Computed values

Fm-3m BaF2(111) on Im-3m Nb(110) / r2SCAN+rVV10 (remark: this method missed its lab check) / film's static dielectric constant along the surface normal: 7.40
Fm-3m MgO(100) on P63mc MoN(10-10) / r2SCAN+rVV10 (remark: this method missed its lab check) / film's static dielectric constant along the surface normal: 9.75
yttrium scandate (100) (Pnma)/rhodium(110) (Fm3̄m) / r2SCAN+rVV10 (remark: this method missed its lab check) / film's static dielectric constant along the surface normal: 20.2
yttrium orthoaluminate (110) (Pnma)/ruthenium(0001) (P6₃/mmc) / r2SCAN+rVV10 (remark: this method missed its lab check) / film's static dielectric constant along the surface normal: 16.1
lead zirconate (001) (Pbam) (distorted by relaxation)/copper(100) (Fm3̄m) / r2SCAN+rVV10 (remark: it rests on a soft mode; this method missed its lab check) / film's static dielectric constant along the surface normal: 89.0
silica/4H-SiC(112̄0), slab 3 of 3 / r2SCAN+rVV10 (remark: not checked against measurements) / film's static dielectric constant along the surface normal: 3.38
zirconia(111) (Fm3̄m)/molybdenum disulfide monolayer / r2SCAN+rVV10 (remark: it rests on a soft mode; this method missed its lab check) / film's static dielectric constant along the surface normal: 37.3
lanthanum oxyfluoride (101) (P4/nmm)/iridium(111) (Fm3̄m) / r2SCAN+rVV10 (remark: this method missed its lab check) / film's static dielectric constant along the surface normal: 13.6
P-3m1 Ca(OH)2(0001) on Fm-3m CoSi2(111) / r2SCAN+rVV10 (remark: this method missed its lab check) / film's static dielectric constant along the surface normal: 4.30
silica(100) (I4̄2d)/titanium(0001) (P6₃/mmc) / r2SCAN+rVV10 (remark: this method missed its lab check) / film's static dielectric constant along the surface normal: 3.78
hafnium silicate (101) (I4₁/amd)/phosphorene / r2SCAN+rVV10 (remark: this method missed its lab check) / film's static dielectric constant along the surface normal: 11.5
hafnium oxide (111) (Fm3̄m) (distorted by relaxation)/iridium(111) (Fm3̄m) / r2SCAN+rVV10 (remark: it rests on a soft mode; this method missed its lab check) / film's static dielectric constant along the surface normal: 37.6